optB88-vdW run on BaYBi(001) surface in I4/mmm, #139, film thickness 9.1 Å finished: density of states within about 0.2 eV of the Fermi level = 1.242 states/eV per atom
HSE run on LaAsO4 in I41/a, Sb substituting for As, 1 in 10 finished: calculated widest gap near the Fermi level = 5.660 eV, calculated gap between filled and empty levels = 5.660 eV
GGA-PBEsol run on Ag3Sn4 in C2/m, #12 finished: formation energy = -0.02 eV/atom
HISS run on Hf2SeTe3 in Pm, sheet, 1 layer (remark: doubtful) finished: calculated smallest direct gap = 0.586 eV
LDA run on In6Al2P5Sb3 in Pm, #6, gallium substituting for indium (site 5 of 6), 1 of 12 replaced (remark: doubtful: it includes the strain energy of another functional's geometry) finished: substitution energy = 0.02 eV
HSE run on Y5PdTe4 in I4/m, #87 (remark: doubtful: it includes the strain energy of another functional's geometry) finished: formation energy = -1.43 eV/atom
HSE run on Mg2CdSe2Te in Cm finished: calculated widest gap near the Fermi level = 2.773 eV, calculated gap between filled and empty levels = 2.773 eV
GGA-PBEsol run on Hg3SSe2(010) surface in Cc, #9, film thickness 12.8 Å finished: surface energy = 0.22 J/m2
rev-vdW-DF2 run on LaY4Ag in P4/mmm, #123, cadmium substituting for silver, 1 of 4 replaced finished: density of states within about 0.4 eV of the Fermi level = 1.496 states/eV per atom
LDA run on Pb7S2Se2Te3 in C2/m, #12, neutral selenium antisite on the sulfur site, 42-atom supercell, elemental reference states (remark: doubtful: it includes the strain energy of another functional's geometry) finished: formation energy = 0.04 eV
r²SCAN run on Rh5Si3(010) surface in Pbam, #55, film thickness 15.2 Å finished: density of states within about 0.2 eV of the Fermi level = 0.543 states/eV per atom
r²SCAN run on BiTeS(001) surface in C2/m, #12, film thickness 22.5 Å finished: ionization energy = 4.59 eV